DFT results

C$_{16}$H$_{12}$Br$_{2}$F$_{2}$S$_{2}$ (P$\bar{1}$, no. 2) by r²SCAN+rVV10 shifted to the HSE06 gap -> static index of refraction (electronic only) 1.87, high-frequency relative permittivity 3.49, refractive index at 589 nm 1.92, Δn (long-wavelength limit) 0.317, birefringence Δn at 589 nm 0.363, reciprocal dispersive power 22